C1 Cr2 N1 [P-6m2], +2.4% isotropic strain within the (10-10) plane; revPBE; electronic density of states near the Fermi level (within about 0.2 eV): 0.491 states/eV per atom
NbReS4 [P-6m2], at 6 GPa; rev-vdW-DF2; electronic density of states near the Fermi level (within about 0.2 eV): 0.758 states/eV per atom
Bi1 Fe2 P1 [P-6m2], at p = 7.5 GPa; GGA-PBE; electronic density of states near the Fermi level (within about 0.2 eV): 1.025 states/eV per atom; avg. Fermi velocity vF: 2.265 10⁵ m/s; spin polarisation of the electronic states near the Fermi level: -63.75 %; largest on-site spin moment: 0.983 μ_B
fluorite-type PtSn2 [Fm-3m]; LDA; electronic density of states near the Fermi level (within about 0.2 eV): 0.370 states/eV per atom; avg. Fermi velocity vF: 9.001 10⁵ m/s